monoclinic hafnia, W dopant on a Hf site, charge 0, spin 1, about C1 symmetry, nucleus: Hf with 7 O at 2.05 to 2.24 Å, 3.42 Å from the atom with the most spin / DD-PBE0 on HSE06 geometries (remark: hardly checked against measurements for such a metal; the isotropic part lacks core polarization) / isotropic component of the ¹⁷⁷Hf hyperfine tensor: 5.33 MHz / axial part (A∥ − A_iso)/2 of the ¹⁷⁷Hf hyperfine tensor: 0.20 MHz